compound & system & functional & remark & H/D diffusivity ratio, DH/DD, at 100 °C \\
\hline
interstitial hydrogen in amorphous InGaZnO4 quenched at 270 K/ps & number of atoms: 168, sample index: 8 & r2SCAN + transition-state theory & a learned potential made the glass; not checked against measurements & 1.8 \\